rigid-ion Morse (force field) gives trigonal Mg2ZnO3 (P-3m1) (under biaxial strain of +0.5% in the (11-20) plane) a strain-induced change in total energy of 0.511 meV atom⁻¹ and an average of the two in-plane principal stresses (tension taken as positive) of 1.735 GPa.
MACE-MPA-0 (machine-learned potential) gives trigonal AuCuSn2 (P-3m1) an isotropic shear modulus μ (Hill approximation) of 17.83 GPa, a VRH-averaged elastic modulus E of 49.29 GPa, a c11 of 89.29 GPa, a c12 of 66.41 GPa, a c13 of 52.04 GPa and a c33 of 108.7 GPa.
DFT (r2SCAN) gives rhombohedral MnZnC2O6 (R-3) (remark: doubtful) a directional harmonic mean hole mass ⟨1/m_h*⟩⁻¹ of 3.532 m_e.
DFT (PBE) predicts that MgIn3 (Pm-3m) has a DOS within ~0.2 eV of E_F of 0.405 states/eV per atom and an average Fermi velocity of 12.41 10⁵ m/s.
DFT (PBE) gives monoclinic In2AlPAs2 (Cm) a shortest center-to-vertex distance in the Al coordination polyhedron of 2.378 angstrom and a d_max from Al to its first coordination shell of 2.510 angstrom.
PET-OMat-S (machine-learned potential) predicts that trigonal HfTa2N3 (P-3m1) (remark: without LO-TO splitting) has a highest optical phonon frequency at Γ of 530 cm⁻¹.
PET-MAD-S 1.6 (machine-learned potential) gives beta-Sn3N4 (P63/m) an isotropic shear modulus μ (Hill approximation) of 33.69 GPa, a VRH-averaged elastic modulus E of 92.13 GPa, a c11 of 150.4 GPa, a c12 of 106.1 GPa, a c13 of 71.14 GPa and a c33 of 256.0 GPa. As measured, Sn3N4 (γ, spinel, Fd-3m) has a shear modulus of 64 GPa (nanoindentation).
DFT (PBEsol) gives Ag2In3 (C2/m) (at 2 GPa) a density ρ of 9.085 g/cm³ and a volumetric strain of -2.973 %.